1. W substituting for Co at the Σ11 (113)[1-10] symmetric tilt grain boundary in fluorite CoSi2, substituting on the most compressed Co site, one solute atom per 0.94 nm²: r2SCAN meta-GGA (remark: not checked against measurements; the solute relaxes over 1 Å off that site) solute segregation energy, referenced to a substitutional site in bulk CoSi2 (negative values favour segregation) -0.10 eV
2. Al substituting for Co at the coincidence interface of Si-terminated CoSi2(111) with N-terminated WC-type TaN(0001), substituting on the most compressed Co site, one solute atom per 0.86 nm², matched at 7:12 surface cells, rotated by 10.9°, TaN strained by -2.2% and -2.2%: r2SCAN meta-GGA (remark: not checked against measurements; an idealized interface, with no sites tried inside the TaN; a lower structure may exist; the clean interface may be only metastable) solute segregation energy, referenced to a substitutional site in bulk CoSi2 (negative values favour segregation) -0.75 eV